[harmonic transition-state theory on rev-vdW-DF2] reaction SiH3N(CH3)2* → N(CH3)2* + SiH3* on Ru/Si-terminated CsCl-type RuSi(110) precovered with 12.3 O per nm², 0.97 nm² cell (remark: this method missed its lab check on clean surfaces' barriers; the surface itself rearranges; the layer rearranges into a lower form than its reference; an adsorbed state may be short-lived; it may split as it lands; counts from the reactant's rearranged layer; the top may be too high, as its layer is in a higher form than the reactant's; the search may have missed a lower arrangement of the layer; may include a further rebuilding of the surface; may be too fast, as any rise to the separated fragments isn't counted): log10 of the forward rate constant in s⁻¹ at 200 °C = -11.7, log10 of the forward rate constant in s⁻¹ at 300 °C = -8.0, log10 of the forward rate constant in s⁻¹ at 400 °C = -5.4
[harmonic transition-state theory on optB88-vdW//rev-vdW-DF2] the reaction Al(CH3CH(CH2)CH3)2* → Al(CH3CH(CH2)CH3)* + CH3CH(CH2)CH3* on Al-terminated Ni2Al3(10-11) (remark: the same calculation in rev-vdW-DF2 missed its lab check on barriers; the saddle has no imaginary mode on a rigid slab): log10 of the forward rate constant in s⁻¹ at 200 °C = 11.1, log10 of the forward rate constant in s⁻¹ at 300 °C = 11.3, log10 of the forward rate constant in s⁻¹ at 400 °C = 11.5, log10(k_rev/s⁻¹) at 300 °C, per site at unit coverages = 5.2
[harmonic transition-state theory on RPBE//rev-vdW-DF2] reaction MoH2(Cp)* → MoH2* + (Cp)* on Mo/Si-terminated tetragonal MoSi2(110): log10 of the forward rate constant in s⁻¹ at 200 °C = -7.2, log10 of the forward rate constant in s⁻¹ at 300 °C = -3.5, log10 of the forward rate constant in s⁻¹ at 400 °C = -0.8, log10(k_rev/s⁻¹) at 300 °C, per site at unit coverages = 11.0
[harmonic transition-state theory on r²SCAN+rVV10//rev-vdW-DF2] the reaction CHC* → CH* + C* on Al/Cu-terminated η2-CuAl(001) (axes b < c < a) (remark: the same calculation in rev-vdW-DF2 missed its lab check on barriers; the surface itself rearranges): log10 of the forward rate constant in s⁻¹ at 200 °C = -7.2, log10 of the forward rate constant in s⁻¹ at 300 °C = -3.8, log10 of the forward rate constant in s⁻¹ at 400 °C = -1.5, log10(k_rev/s⁻¹) at 300 °C, per site at unit coverages = -1.2
[harmonic transition-state theory on optB88-vdW//rev-vdW-DF2] splitting of surface-bound W(CH3)6 into adsorbed W(CH2)(CH3)5 and one hydrogen adatom on the silicon-terminated (112) face of tetragonal WSi2 precovered with 6.4 chlorine atoms per square nanometer, 1.24 nm² cell (remark: the same calculation in rev-vdW-DF2 missed its lab check on clean surfaces' barriers; the surface itself rearranges; an adsorbed state may be short-lived; only a state on top of the layer, and a chemisorbed one may have been missed; the layer has a lower arrangement that the search missed; the layer rearranges into a higher form than its reference, and a lower one may exist; may include a further rebuilding of the surface; only an estimate, as no saddle converged; may be too fast, as any rise to the separated fragments isn't counted): log10 of the forward rate constant in s⁻¹ at 200 °C = 0.8, log10 of the forward rate constant in s⁻¹ at 300 °C = 2.6, log10 of the forward rate constant in s⁻¹ at 400 °C = 3.8
[harmonic transition-state theory on rev-vdW-DF2] reaction Al(CH3CH(CH2)CH3)3* + Ni(tmeda)Cl2* → Al(CH3CH(CH2)CH3)3Cl* + Ni(tmeda)Cl* on Al-terminated NiAl(100), tmeda: tetramethylethylenediamine (remark: this method missed its lab check on barriers; only an estimate, as no saddle converged): 200 °C forward rate constant per site at unit coverages, log10(k/s⁻¹) = -1.3, 300 °C forward rate constant per site at unit coverages, log10(k/s⁻¹) = 1.4, 400 °C forward rate constant per site at unit coverages, log10(k/s⁻¹) = 3.4, log10(k_rev/s⁻¹) at 300 °C, per site at unit coverages = 1.7
[harmonic transition-state theory on rev-vdW-DF2] reaction Zr(CH3CH(CH2)CH3)CpCl2* → Zr(CH3C(CH2)CH3)CpCl2* + H* on Al-terminated D023-ZrAl3(110) (remark: this method missed its lab check on barriers; the barrier may be too low, as DFT didn't follow the whole path): log10 of the forward rate constant in s⁻¹ at 200 °C = 8.9, log10 of the forward rate constant in s⁻¹ at 300 °C = 9.6, log10 of the forward rate constant in s⁻¹ at 400 °C = 10.1
[harmonic transition-state theory on optB88-vdW//rev-vdW-DF2] elementary step CH3C(O)2CHC(CH)O* + O* → CH3C(O)2CHC(C)O* + OH* on Rh(100) (remark: the same calculation in rev-vdW-DF2 missed its lab check on barriers): 200 °C forward rate constant per site at unit coverages, log10(k/s⁻¹) = 2.1, 300 °C forward rate constant per site at unit coverages, log10(k/s⁻¹) = 4.0, 400 °C forward rate constant per site at unit coverages, log10(k/s⁻¹) = 5.3, log10(k_rev/s⁻¹) at 300 °C, per site at unit coverages = 3.4
[harmonic transition-state theory on optB88-vdW//rev-vdW-DF2] reaction Ni(tmeda)Cl* → NiCl* + tmeda* on Ni/Si-terminated NiSi(010) (axes b < a < c), tmeda: tetramethylethylenediamine (remark: the same calculation in rev-vdW-DF2 missed its lab check on barriers; the saddle has no imaginary mode on a rigid slab; the surface itself rearranges): log10 of the forward rate constant in s⁻¹ at 200 °C = 7.0, log10 of the forward rate constant in s⁻¹ at 300 °C = 8.0, log10 of the forward rate constant in s⁻¹ at 400 °C = 8.7, log10(k_rev/s⁻¹) at 300 °C, per site at unit coverages = 8.6
[harmonic transition-state theory on optB88-vdW//rev-vdW-DF2] reaction MoH2(EtCp)2* → MoH2(cyclo[C(CHCH3)CHCHCHCH])(EtCp)* + H* on Mo(110) (remark: the same calculation in rev-vdW-DF2 missed its lab check on barriers; an adsorbate's ring lies on the surface, and has nearly left its metal; it probably has a faster way to split): log10 of the forward rate constant in s⁻¹ at 200 °C = 10.2, log10 of the forward rate constant in s⁻¹ at 300 °C = 10.7, log10 of the forward rate constant in s⁻¹ at 400 °C = 11.0, log10(k_rev/s⁻¹) at 300 °C, per site at unit coverages = 4.3
[harmonic transition-state theory on RPBE//rev-vdW-DF2] reaction Ir(cod)(Cp)* + O* → Ir(cyclo[CCHCHCHCH])(cod)* + OH* on Ir(211), cod: 1,5-cyclooctadiene (remark: an adsorbate's ring lies on the surface, and has nearly left its metal; the barrier may be far too high, as the path may not begin at the reactant's lowest pose): 200 °C forward rate constant per site at unit coverages, log10(k/s⁻¹) = -4.3, 300 °C forward rate constant per site at unit coverages, log10(k/s⁻¹) = -1.3, 400 °C forward rate constant per site at unit coverages, log10(k/s⁻¹) = 0.8, log10(k_rev/s⁻¹) at 300 °C, per site at unit coverages = -10.8
[harmonic transition-state theory on rev-vdW-DF2] step cyclo[C(CH3)(SiCl2)CHCHCHCH]* → cyclo[C(CH3)(SiCl)CHCHCHCH]* + Cl* on silicon-terminated HfSi(210) (axes b < c < a) (remark: this method missed its lab check on barriers): log10 of the forward rate constant in s⁻¹ at 200 °C = 13.0, log10 of the forward rate constant in s⁻¹ at 300 °C = 13.1, log10 of the forward rate constant in s⁻¹ at 400 °C = 13.1, log10(k_rev/s⁻¹) at 300 °C, per site at unit coverages = 7.6
[harmonic transition-state theory on RPBE//rev-vdW-DF2] decomposition of CH3CH2I* to CH2CH2I* + H* on the (0001) surface of ruthenium precovered with ethylbenzene at 1.3 molecules per square nanometer, 1.59 nm² cell, PhEt: ethylbenzene (remark: may be too fast, as any rise to the separated fragments isn't counted; a reactant or product has no intact minimum; further bonds break past the saddle): log10 of the forward rate constant in s⁻¹ at 200 °C = 12.1, log10 of the forward rate constant in s⁻¹ at 300 °C = 12.3, log10 of the forward rate constant in s⁻¹ at 400 °C = 12.4
[harmonic transition-state theory on rev-vdW-DF2] Al(CH3)3* → Al(CH3)2* + CH3* step on a mixed Al/Ir-terminated IrAl(110) slab carrying 9.8 co-adsorbed F per nm², 1.02 nm² cell (remark: this method missed its lab check on clean surfaces' barriers; the surface itself rearranges; the layer rearranges into a higher form than its reference, and a lower one may exist; an adsorbed state may be short-lived; it may split as it lands; the layer has a lower arrangement that the search missed; the search may have missed a lower arrangement of the layer; may include a further rebuilding of the surface; an earlier saddle may be higher): log10 of the forward rate constant in s⁻¹ at 200 °C = 11.5, log10 of the forward rate constant in s⁻¹ at 300 °C = 11.7, log10 of the forward rate constant in s⁻¹ at 400 °C = 11.9
[harmonic transition-state theory on optB88-vdW//rev-vdW-DF2] reaction Si3H8* → SiH3SiH2* + SiH3* on Si-terminated CoSi2(111) precovered with 1.3 iPr-amd per nm², 1.49 nm² cell, iPr-amd: N,N'-diisopropylacetamidinate (remark: the same calculation in rev-vdW-DF2 missed its lab check on clean surfaces' barriers; a lower path, on which other bonds change too, may exist; only an estimate, as no saddle converged): log10 of the forward rate constant in s⁻¹ at 200 °C = 2.9, log10 of the forward rate constant in s⁻¹ at 300 °C = 4.4, log10 of the forward rate constant in s⁻¹ at 400 °C = 5.4, log10(k_rev/s⁻¹) at 300 °C, per site at unit coverages = -2.4, log10 of the reactive uptake coefficient at 300 °C, excluding site blocking by the layer = -7.6
[harmonic transition-state theory on RPBE//rev-vdW-DF2] the reaction CH3C(O)CHC(CH2)O* → CH2C(O)CHC(CH2)O* + H* on Al/Ru-terminated RuAl(110): log10 of the forward rate constant in s⁻¹ at 200 °C = 9.2, log10 of the forward rate constant in s⁻¹ at 300 °C = 9.8, log10 of the forward rate constant in s⁻¹ at 400 °C = 10.2, log10(k_rev/s⁻¹) at 300 °C, per site at unit coverages = 9.2
[harmonic transition-state theory on rev-vdW-DF2] H elimination from adsorbed Pt(CH3)2(CO)2 to adsorbed Pt(CH2)(CH3)(CO)2 on Si-terminated PtSi(011) (lattice axes b < a < c) carrying 5.7 Cl/nm², 1.58 nm² cell (remark: this method missed its lab check on clean surfaces' barriers; the surface itself rearranges; may be too fast, as any rise to the separated fragments isn't counted): log10 of the forward rate constant in s⁻¹ at 200 °C = -4.5, log10 of the forward rate constant in s⁻¹ at 300 °C = -1.7, log10 of the forward rate constant in s⁻¹ at 400 °C = 0.2, log10 of the reactive uptake coefficient at 300 °C, excluding site blocking by the layer = -15.8
[harmonic transition-state theory on RPBE//rev-vdW-DF2] reaction Pt(CH3)2(cod)* + O* → Pt(CH2)(CH3)(cod)* + OH* on Pt(111), cod: 1,5-cyclooctadiene (remark: a lower path, on which other bonds change too, may exist; a much lower path may exist): 200 °C forward rate constant per site at unit coverages, log10(k/s⁻¹) = -0.5, 300 °C forward rate constant per site at unit coverages, log10(k/s⁻¹) = 1.9, 400 °C forward rate constant per site at unit coverages, log10(k/s⁻¹) = 3.6
[harmonic transition-state theory on optB88-vdW//rev-vdW-DF2] Si3H8* → SiH3SiH2* + SiH3* on the (100) face of CoSi, Co/Si-terminated, with 4.3 PF3 nm⁻² preadsorbed, 1.17 nm² cell (remark: the same calculation in rev-vdW-DF2 missed its lab check on clean surfaces' barriers; only an estimate, as no saddle converged): log10 of the forward rate constant in s⁻¹ at 200 °C = -2.2, log10 of the forward rate constant in s⁻¹ at 300 °C = 0.4, log10 of the forward rate constant in s⁻¹ at 400 °C = 2.3, log10(k_rev/s⁻¹) at 300 °C, per site at unit coverages = -0.4, log10 of the reactive uptake coefficient at 300 °C, excluding site blocking by the layer = -6.8
[harmonic transition-state theory on r²SCAN+rVV10//rev-vdW-DF2] Hf(NH2)Br* → HfBr* + NH2* on Hf/N-terminated HfN(100) (remark: the same calculation in rev-vdW-DF2 missed its lab check on barriers): log10 of the forward rate constant in s⁻¹ at 200 °C = -4.7, log10 of the forward rate constant in s⁻¹ at 300 °C = -1.7, log10 of the forward rate constant in s⁻¹ at 400 °C = 0.5, log10(k_rev/s⁻¹) at 300 °C, per site at unit coverages = 10.2
[harmonic transition-state theory on rev-vdW-DF2] cleavage of Si2Cl6* to 2 SiCl3* on Si-terminated Mo3Si(110) at 3.0 N(CH3)2 nm⁻² precoverage, 1.35 nm² cell (remark: this method missed its lab check on clean surfaces' barriers; the layer rearranges into a higher form than its reference, and a lower one may exist; no saddle was found on the path; may be too fast, as any rise to the separated fragments isn't counted): log10 of the forward rate constant in s⁻¹ at 200 °C = 0.9, log10 of the forward rate constant in s⁻¹ at 300 °C = 3.0, log10 of the forward rate constant in s⁻¹ at 400 °C = 4.5, log10 of the reactive uptake coefficient at 300 °C, excluding site blocking by the layer = -10.4
[harmonic transition-state theory on optB88-vdW//rev-vdW-DF2] reaction NiCp(NO)* → Ni(cyclo[CCHCHCHCH])(NO)* + H* on Ni-terminated δ-Ni2Si(100) (axes b < a < c) precovered with 5.7 CH3 per nm², 1.05 nm² cell (remark: the same calculation in rev-vdW-DF2 missed its lab check on clean surfaces' barriers; the layer rearranges into a higher form than its reference, and a lower one may exist; may be too fast, as any rise to the separated fragments isn't counted): log10 of the forward rate constant in s⁻¹ at 200 °C = -0.2, log10 of the forward rate constant in s⁻¹ at 300 °C = 2.3, log10 of the forward rate constant in s⁻¹ at 400 °C = 4.0, log10 of the reactive uptake coefficient at 300 °C, excluding site blocking by the layer = -0.8
[harmonic transition-state theory on optB88-vdW//rev-vdW-DF2] transfer of one nitrogen atom from adsorbed MoO2NBr to the Mo/N-terminated β-Mo2N(001) surface to leave adsorbed MoO2Br (remark: the same calculation in rev-vdW-DF2 missed its lab check on barriers): log10 of the forward rate constant in s⁻¹ at 200 °C = 3.7, log10 of the forward rate constant in s⁻¹ at 300 °C = 5.4, log10 of the forward rate constant in s⁻¹ at 400 °C = 6.5, log10(k_rev/s⁻¹) at 300 °C, per site at unit coverages = 2.8
[harmonic transition-state theory on optB88-vdW//rev-vdW-DF2] the reaction SiCl4* → SiCl3* + Cl* on Si-terminated C54-TiSi2(111) precovered with 10.3 Cl per nm², 1.36 nm² cell (remark: the same calculation in rev-vdW-DF2 missed its lab check on clean surfaces' barriers; the surface itself rearranges; the layer rearranges into a lower form than its reference; an adsorbed state may be short-lived; the layer has a lower arrangement that the search missed; the barrier may be too high, as the path starts above the reactants' lowest state; counts from the reactant's rearranged layer; the top may be too high, as its layer is in a higher form than the reactant's; may include a further rebuilding of the surface; the barrier may be too low, as DFT didn't follow the whole path; may be too fast, as any rise to the separated fragments isn't counted): log10 of the forward rate constant in s⁻¹ at 200 °C = -10.0, log10 of the forward rate constant in s⁻¹ at 300 °C = -6.0, log10 of the forward rate constant in s⁻¹ at 400 °C = -3.1